Relaxed structures from a DFT study of B2H6 adsorbed on hydroxylated wurtzite ZnO(0001), with 5.6 bridging OH per nm²

They can include metastable forms and reference structures, such as a clean host or a free molecule. Learned potentials proposed many of the starting structures, and made any amorphous part.

A slab (B2H18O54Zn48), relaxed in r2SCAN+rVV10 with the first 54 atoms held:
122
Lattice="11.174 0 0 -5.587 9.677 0 0 0 33" pbc="T T F"
H 0.863 1.576 5
H 6.45 1.576 5
H 0.863 4.802 5
H 6.45 4.801 5
H 0.863 8.027 5
H 6.45 8.027 5
O 0.86 1.577 5.964
O 6.447 1.577 5.964
O 3.672 3.197 5.997
O 9.259 3.197 5.997
O 0.86 4.803 5.964
O 6.447 4.803 5.964
O -1.915 6.423 5.997
O 3.672 6.423 5.997
O 0.86 8.028 5.964
O 6.447 8.029 5.964
O -1.915 9.648 5.997
O 3.672 9.649 5.997
Zn 4.475 1.585 6.592
Zn 10.062 1.585 6.592
Zn 1.898 3.19 6.626
Zn 7.486 3.19 6.626
Zn -1.112 4.81 6.592
Zn 4.475 4.81 6.592
Zn -3.688 6.416 6.626
Zn 1.899 6.416 6.626
Zn -1.112 8.036 6.592
Zn 4.475 8.036 6.592
Zn -3.688 9.642 6.626
Zn 1.898 9.642 6.626
O 4.606 1.587 8.586
O 10.193 1.587 8.586
O 1.752 3.179 8.559
O 7.339 3.179 8.559
O -0.981 4.812 8.586
O 4.606 4.812 8.586
O 1.752 6.405 8.559
O 7.339 6.405 8.559
O -0.981 8.038 8.586
O 4.606 8.038 8.586
O -3.836 9.63 8.559
O 1.752 9.63 8.559
Zn 3.638 3.2 9.166
Zn 9.225 3.2 9.166
Zn -1.949 6.425 9.166
Zn 3.638 6.425 9.166
Zn -1.949 9.651 9.166
Zn 3.638 9.651 9.166
Zn 0.864 1.565 9.272
Zn 6.451 1.565 9.272
Zn 0.864 4.791 9.272
Zn 6.451 4.79 9.272
Zn 0.864 8.016 9.272
Zn 6.451 8.016 9.272
O 3.587 3.193 11.126
O 9.168 3.193 11.127
O -2.003 6.417 11.127
O 3.58 6.416 11.125
O -2.013 9.644 11.132
O 3.583 9.643 11.123
O 0.891 1.576 11.233
O 6.47 1.576 11.229
O 0.885 4.804 11.229
O 6.475 4.8 11.229
O 0.881 8.026 11.229
O 6.479 8.028 11.232
Zn 4.554 1.578 11.682
Zn 10.145 1.579 11.669
Zn -1.031 4.805 11.68
Zn 4.559 4.807 11.677
Zn -1.035 8.032 11.682
Zn 4.559 8.029 11.667
Zn 1.786 3.195 11.948
Zn 1.78 9.639 11.949
Zn 7.366 3.187 11.957
Zn 1.779 6.417 11.957
Zn 7.37 6.412 11.957
Zn -3.811 9.64 11.973
O 4.525 1.575 13.609
O 10.125 1.572 13.595
O -1.053 4.796 13.607
O 4.538 4.807 13.603
O -1.065 8.03 13.61
O 4.538 8.022 13.59
O 1.801 9.64 13.947
O 1.807 3.209 13.953
O 7.386 3.183 13.965
O 1.796 6.424 13.965
O 7.388 6.407 13.964
O -3.812 9.648 13.998
Zn 3.72 3.195 14.315
Zn 9.302 3.182 14.304
Zn -1.872 6.41 14.318
Zn 3.713 6.417 14.305
Zn -1.878 9.642 14.32
Zn 3.713 9.634 14.297
Zn 0.678 1.609 14.538
Zn 6.266 1.572 14.563
Zn 0.679 4.81 14.568
Zn 6.266 4.799 14.57
Zn 0.676 8.033 14.563
Zn 6.253 8.008 14.565
O -0.289 3.164 15.688
O 5.284 3.199 15.696
O -0.31 6.404 15.698
O 5.281 6.423 15.695
O -0.273 9.639 15.686
O 5.203 9.614 15.731
H -0.397 3.118 16.642
H 5.139 3.206 16.645
H -0.449 6.394 16.649
H 5.17 6.447 16.649
H -0.405 9.639 16.637
H -2.744 8.265 16.742
H 4.938 9.562 16.654
H 1.525 0.137 16.843
H 3.013 1.52 16.761
B 2.29 0.958 17.526
B -3.399 8.899 17.515
H 2.99 0.044 18.168
H 1.629 1.563 18.311
H -4.126 8.365 18.291

A slab (B2H18O54Zn48), relaxed in r2SCAN+rVV10 with the first 54 atoms held:
122
Lattice="11.174 0 0 -5.587 9.677 0 0 0 33" pbc="T T F"
H 0.863 1.576 5
H 6.45 1.576 5
H 0.863 4.802 5
H 6.45 4.801 5
H 0.863 8.027 5
H 6.45 8.027 5
O 0.86 1.577 5.964
O 6.447 1.577 5.964
O 3.672 3.197 5.997
O 9.259 3.197 5.997
O 0.86 4.803 5.964
O 6.447 4.803 5.964
O -1.915 6.423 5.997
O 3.672 6.423 5.997
O 0.86 8.028 5.964
O 6.447 8.029 5.964
O -1.915 9.648 5.997
O 3.672 9.649 5.997
Zn 4.475 1.585 6.592
Zn 10.062 1.585 6.592
Zn 1.898 3.19 6.626
Zn 7.486 3.19 6.626
Zn -1.112 4.81 6.592
Zn 4.475 4.81 6.592
Zn -3.688 6.416 6.626
Zn 1.899 6.416 6.626
Zn -1.112 8.036 6.592
Zn 4.475 8.036 6.592
Zn -3.688 9.642 6.626
Zn 1.898 9.642 6.626
O 4.606 1.587 8.586
O 10.193 1.587 8.586
O 1.752 3.179 8.559
O 7.339 3.179 8.559
O -0.981 4.812 8.586
O 4.606 4.812 8.586
O 1.752 6.405 8.559
O 7.339 6.405 8.559
O -0.981 8.038 8.586
O 4.606 8.038 8.586
O -3.836 9.63 8.559
O 1.752 9.63 8.559
Zn 3.638 3.2 9.166
Zn 9.225 3.2 9.166
Zn -1.949 6.425 9.166
Zn 3.638 6.425 9.166
Zn -1.949 9.651 9.166
Zn 3.638 9.651 9.166
Zn 0.864 1.565 9.272
Zn 6.451 1.565 9.272
Zn 0.864 4.791 9.272
Zn 6.451 4.79 9.272
Zn 0.864 8.016 9.272
Zn 6.451 8.016 9.272
O 3.586 3.191 11.127
O 9.168 3.191 11.126
O -2.003 6.417 11.123
O 3.575 6.418 11.132
O -2.006 9.644 11.126
O 3.586 9.644 11.126
O 0.887 1.572 11.229
O 6.474 1.576 11.229
O 0.892 4.8 11.232
O 6.47 4.799 11.229
O 0.892 8.025 11.232
O 6.47 8.026 11.229
Zn 4.558 1.579 11.679
Zn 10.145 1.58 11.678
Zn -1.028 4.804 11.668
Zn 4.554 4.806 11.682
Zn -1.028 8.032 11.668
Zn 4.554 8.029 11.682
Zn 7.368 6.412 11.948
Zn 1.785 3.183 11.953
Zn 7.367 3.189 11.956
Zn 1.777 6.413 11.973
Zn -3.807 9.636 11.957
Zn 1.785 9.643 11.953
O 4.537 1.57 13.605
O 10.124 1.58 13.604
O -1.048 4.8 13.592
O 4.525 4.803 13.61
O -1.048 8.027 13.593
O 4.525 8.025 13.61
O 7.39 6.412 13.946
O 1.805 3.174 13.959
O 7.386 3.194 13.965
O 1.777 6.413 13.999
O -3.789 9.63 13.965
O 1.805 9.651 13.958
Zn 3.718 3.183 14.317
Zn 9.302 3.192 14.304
Zn -1.873 6.413 14.297
Zn 3.711 6.414 14.32
Zn -1.872 9.635 14.304
Zn 3.718 9.645 14.317
Zn 0.679 1.569 14.569
Zn 6.267 1.579 14.568
Zn 0.673 4.775 14.554
Zn 6.266 4.804 14.563
Zn 6.266 8.02 14.562
Zn 0.673 8.051 14.552
O -0.297 3.204 15.692
O 5.281 3.178 15.697
O -0.379 6.412 15.728
O 5.318 6.413 15.686
O -0.297 9.621 15.692
O 5.28 9.65 15.697
H -0.404 3.236 16.646
H 5.139 3.171 16.647
H 5.187 6.422 16.637
H -0.408 9.587 16.646
H 5.135 9.662 16.647
H 2.929 4.924 16.714
H -0.644 6.409 16.653
H 1.546 6.414 16.836
H 2.977 7.859 16.793
B 2.243 5.512 17.494
B 2.273 7.252 17.541
H 3.003 6.352 18.172
H 1.533 4.932 18.253
H 1.581 7.811 18.332

A slab (B2H18O54Zn48), relaxed in r2SCAN+rVV10 with the first 54 atoms held:
122
Lattice="11.174 0 0 -5.587 9.677 0 0 0 33" pbc="T T F"
H 0.863 1.576 5
H 6.45 1.576 5
H 0.863 4.802 5
H 6.45 4.801 5
H 0.863 8.027 5
H 6.45 8.027 5
O 0.86 1.577 5.964
O 6.447 1.577 5.964
O 3.672 3.197 5.997
O 9.259 3.197 5.997
O 0.86 4.803 5.964
O 6.447 4.803 5.964
O -1.915 6.423 5.997
O 3.672 6.423 5.997
O 0.86 8.028 5.964
O 6.447 8.029 5.964
O -1.915 9.648 5.997
O 3.672 9.649 5.997
Zn 4.475 1.585 6.592
Zn 10.062 1.585 6.592
Zn 1.898 3.19 6.626
Zn 7.486 3.19 6.626
Zn -1.112 4.81 6.592
Zn 4.475 4.81 6.592
Zn -3.688 6.416 6.626
Zn 1.899 6.416 6.626
Zn -1.112 8.036 6.592
Zn 4.475 8.036 6.592
Zn -3.688 9.642 6.626
Zn 1.898 9.642 6.626
O 4.606 1.587 8.586
O 10.193 1.587 8.586
O 1.752 3.179 8.559
O 7.339 3.179 8.559
O -0.981 4.812 8.586
O 4.606 4.812 8.586
O 1.752 6.405 8.559
O 7.339 6.405 8.559
O -0.981 8.038 8.586
O 4.606 8.038 8.586
O -3.836 9.63 8.559
O 1.752 9.63 8.559
Zn 3.638 3.2 9.166
Zn 9.225 3.2 9.166
Zn -1.949 6.425 9.166
Zn 3.638 6.425 9.166
Zn -1.949 9.651 9.166
Zn 3.638 9.651 9.166
Zn 0.864 1.565 9.272
Zn 6.451 1.565 9.272
Zn 0.864 4.791 9.272
Zn 6.451 4.79 9.272
Zn 0.864 8.016 9.272
Zn 6.451 8.016 9.272
O 3.581 3.199 11.123
O 9.158 3.196 11.132
O -2.007 6.422 11.131
O 3.576 6.427 11.121
O 3.598 9.648 11.12
O -2.001 9.653 11.131
O 0.885 1.572 11.23
O 6.475 1.568 11.236
O 0.878 4.794 11.231
O 6.478 4.795 11.231
O 0.877 8.01 11.226
O 6.484 8.021 11.229
Zn 4.554 1.592 11.68
Zn 10.144 1.59 11.682
Zn -1.038 4.807 11.685
Zn 4.557 4.814 11.665
Zn -1.037 8.034 11.685
Zn 4.566 8.03 11.669
Zn 1.794 9.615 11.919
Zn 1.782 3.185 11.957
Zn 7.36 3.186 11.972
Zn 1.779 6.402 11.955
Zn 7.366 6.407 11.968
Zn -3.806 9.638 11.959
O 4.546 1.627 13.614
O 10.111 1.602 13.609
O -1.078 4.813 13.614
O 4.53 4.845 13.58
O 4.55 8.043 13.591
O -1.061 8.055 13.616
O 1.827 9.578 13.917
O 1.8 3.187 13.957
O 7.346 3.157 14.004
O 1.791 6.397 13.962
O 7.377 6.402 13.979
O -3.78 9.646 13.966
Zn 3.724 0.005 14.306
Zn 3.714 3.239 14.33
Zn 9.282 3.202 14.333
Zn -1.881 6.435 14.323
Zn 3.708 6.445 14.303
Zn 3.735 9.649 14.304
Zn 6.312 1.494 14.455
Zn 0.678 1.585 14.566
Zn 0.666 4.794 14.563
Zn 6.228 4.812 14.593
Zn 0.679 8.007 14.562
Zn 6.27 8.032 14.573
O 5.339 0.038 15.67
O -0.294 3.215 15.694
O -0.315 6.447 15.699
O 5.253 6.474 15.707
O 5.294 9.663 15.69
O 5.135 3.38 15.797
H 10.725 0.011 16.638
H 5.238 0.149 16.619
H 8.482 1.435 16.61
H -0.42 3.247 16.646
H 4.823 3.733 16.635
H -0.448 6.481 16.65
H 8.164 4.318 16.739
H 5.136 6.527 16.66
H 6.905 2.703 16.909
B 7.792 1.907 17.464
B 7.599 3.631 17.536
H 8.486 2.824 18.101
H 7.247 1.217 18.266
H 6.923 4.11 18.391

A slab (B2H18O54Zn48), relaxed in r2SCAN+rVV10 with the first 54 atoms held:
122
Lattice="11.174 0 0 -5.587 9.677 0 0 0 33" pbc="T T F"
H 0.863 1.576 5
H 6.45 1.576 5
H 0.863 4.802 5
H 6.45 4.801 5
H 0.863 8.027 5
H 6.45 8.027 5
O 0.86 1.577 5.964
O 6.447 1.577 5.964
O 3.672 3.197 5.997
O 9.259 3.197 5.997
O 0.86 4.803 5.964
O 6.447 4.803 5.964
O -1.915 6.423 5.997
O 3.672 6.423 5.997
O 0.86 8.028 5.964
O 6.447 8.029 5.964
O -1.915 9.648 5.997
O 3.672 9.649 5.997
Zn 4.475 1.585 6.592
Zn 10.062 1.585 6.592
Zn 1.898 3.19 6.626
Zn 7.486 3.19 6.626
Zn -1.112 4.81 6.592
Zn 4.475 4.81 6.592
Zn -3.688 6.416 6.626
Zn 1.899 6.416 6.626
Zn -1.112 8.036 6.592
Zn 4.475 8.036 6.592
Zn -3.688 9.642 6.626
Zn 1.898 9.642 6.626
O 4.606 1.587 8.586
O 10.193 1.587 8.586
O 1.752 3.179 8.559
O 7.339 3.179 8.559
O -0.981 4.812 8.586
O 4.606 4.812 8.586
O 1.752 6.405 8.559
O 7.339 6.405 8.559
O -0.981 8.038 8.586
O 4.606 8.038 8.586
O -3.836 9.63 8.559
O 1.752 9.63 8.559
Zn 3.638 3.2 9.166
Zn 9.225 3.2 9.166
Zn -1.949 6.425 9.166
Zn 3.638 6.425 9.166
Zn -1.949 9.651 9.166
Zn 3.638 9.651 9.166
Zn 0.864 1.565 9.272
Zn 6.451 1.565 9.272
Zn 0.864 4.791 9.272
Zn 6.451 4.79 9.272
Zn 0.864 8.016 9.272
Zn 6.451 8.016 9.272
O 3.584 3.19 11.131
O 9.171 3.193 11.124
O -2.006 6.419 11.126
O 3.581 6.419 11.126
O -2.003 9.649 11.131
O 3.583 9.645 11.125
O 0.889 1.575 11.228
O 6.467 1.575 11.232
O 0.888 4.802 11.229
O 6.473 4.801 11.23
O 0.886 8.026 11.23
O 6.475 8.026 11.229
Zn 4.555 1.581 11.698
Zn 10.147 1.581 11.674
Zn -1.029 4.807 11.674
Zn 4.555 4.807 11.674
Zn -1.032 8.032 11.674
Zn 4.558 8.032 11.674
Zn 7.37 3.187 11.949
Zn 1.778 3.188 11.957
Zn 1.781 6.413 11.959
Zn 7.368 6.414 11.958
Zn -3.809 9.639 11.958
Zn 1.782 9.64 11.95
O 4.533 1.581 13.636
O 10.129 1.58 13.597
O -1.052 4.806 13.598
O 4.531 4.811 13.601
O -1.057 8.028 13.601
O 4.534 8.031 13.598
O 1.795 3.192 13.963
O 7.392 3.185 13.953
O 1.796 6.419 13.967
O 7.383 6.412 13.967
O -3.792 9.639 13.964
O 1.803 9.646 13.956
Zn 3.711 3.207 14.307
Zn 9.306 3.191 14.302
Zn -1.874 6.414 14.312
Zn 3.713 6.424 14.313
Zn -1.877 9.632 14.31
Zn 3.717 9.646 14.303
Zn 0.677 1.578 14.572
Zn 6.283 1.579 14.564
Zn 0.673 4.805 14.57
Zn 6.267 4.801 14.553
Zn 0.678 8.032 14.556
Zn 6.259 8.028 14.57
O -0.319 3.192 15.694
O 5.31 3.212 15.702
O -0.317 6.414 15.699
O 5.27 6.427 15.699
O -0.285 9.629 15.704
O 5.266 9.646 15.694
H -0.446 3.2 16.646
H -0.452 6.402 16.65
H 5.133 6.447 16.65
H 5.14 9.644 16.647
H 5.262 3.345 16.653
H -0.341 9.505 16.655
H 2.263 0.162 16.815
H 2.29 3.084 16.815
H 3.704 1.609 16.881
B 2.985 0.745 17.563
B 3.001 2.489 17.562
H 2.264 1.624 18.23
H 3.687 0.166 18.331
H 3.715 3.055 18.33

A slab (B2H18O54Zn48), relaxed in r2SCAN+rVV10 with the first 54 atoms held:
122
Lattice="11.174 0 0 -5.587 9.677 0 0 0 33" pbc="T T F"
H 0.863 1.576 5
H 6.45 1.576 5
H 0.863 4.802 5
H 6.45 4.801 5
H 0.863 8.027 5
H 6.45 8.027 5
O 0.86 1.577 5.964
O 6.447 1.577 5.964
O 3.672 3.197 5.997
O 9.259 3.197 5.997
O 0.86 4.803 5.964
O 6.447 4.803 5.964
O -1.915 6.423 5.997
O 3.672 6.423 5.997
O 0.86 8.028 5.964
O 6.447 8.029 5.964
O -1.915 9.648 5.997
O 3.672 9.649 5.997
Zn 4.475 1.585 6.592
Zn 10.062 1.585 6.592
Zn 1.898 3.19 6.626
Zn 7.486 3.19 6.626
Zn -1.112 4.81 6.592
Zn 4.475 4.81 6.592
Zn -3.688 6.416 6.626
Zn 1.899 6.416 6.626
Zn -1.112 8.036 6.592
Zn 4.475 8.036 6.592
Zn -3.688 9.642 6.626
Zn 1.898 9.642 6.626
O 4.606 1.587 8.586
O 10.193 1.587 8.586
O 1.752 3.179 8.559
O 7.339 3.179 8.559
O -0.981 4.812 8.586
O 4.606 4.812 8.586
O 1.752 6.405 8.559
O 7.339 6.405 8.559
O -0.981 8.038 8.586
O 4.606 8.038 8.586
O -3.836 9.63 8.559
O 1.752 9.63 8.559
Zn 3.638 3.2 9.166
Zn 9.225 3.2 9.166
Zn -1.949 6.425 9.166
Zn 3.638 6.425 9.166
Zn -1.949 9.651 9.166
Zn 3.638 9.651 9.166
Zn 0.864 1.565 9.272
Zn 6.451 1.565 9.272
Zn 0.864 4.791 9.272
Zn 6.451 4.79 9.272
Zn 0.864 8.016 9.272
Zn 6.451 8.016 9.272
O 9.213 0.008 11.133
O 3.583 3.176 11.124
O -2.007 6.395 11.127
O 3.578 6.42 11.129
O -1.975 9.617 11.122
O 0.895 1.549 11.233
O 6.458 1.593 11.217
O 9.189 3.199 11.152
O 6.441 4.793 11.217
O 6.461 8.011 11.211
O 0.9 8.055 11.234
O 0.878 4.811 11.252
Zn 4.55 1.567 11.703
Zn 4.536 4.796 11.698
Zn -1.027 7.997 11.689
Zn 4.554 8.037 11.679
Zn 10.173 1.608 11.758
Zn -1.037 4.815 11.76
Zn 7.402 0.011 11.903
Zn 1.783 3.171 11.926
Zn 7.359 3.201 11.932
Zn 1.783 6.437 11.937
Zn 7.35 6.399 11.93
Zn -3.781 9.598 11.918
O 4.513 1.519 13.628
O 4.436 4.776 13.621
O -1.001 7.907 13.613
O 4.495 8.044 13.597
O -0.943 1.673 13.717
O -1.026 4.826 13.713
O 7.46 0.093 13.896
O 1.771 3.145 13.928
O 7.351 3.216 13.92
O 7.292 6.367 13.895
O -3.716 9.497 13.899
O 1.765 6.505 13.99
Zn 9.354 0.017 14.338
Zn 9.242 3.228 14.322
Zn 3.705 6.43 14.333
Zn -1.817 9.534 14.332
Zn 3.686 3.132 14.359
Zn 0.822 4.805 14.414
Zn -2.003 6.412 14.408
Zn 0.771 8.187 14.392
Zn 0.854 1.398 14.534
Zn 6.261 1.615 14.575
Zn 6.198 4.785 14.569
Zn 6.241 7.964 14.569
O -0.198 9.537 15.643
O 5.276 3.149 15.683
O 5.253 6.377 15.693
O 5.31 9.549 15.654
H 1.928 1.626 16.112
H -1.426 3.233 16.077
O 0.22 4.807 16.32
O -1.466 6.62 16.265
H -0.476 5.614 16.389
H 0.252 2.526 16.477
H 10.918 0.012 16.605
H 5.132 3.114 16.633
H 5.11 6.395 16.643
H -0.356 9.27 16.553
B -0.422 3.641 16.802
H -2.14 6.479 16.934
B 1.359 2.168 17.074
H 1.986 3.115 17.45
H 1.008 1.358 17.888
H -0.773 3.584 17.947
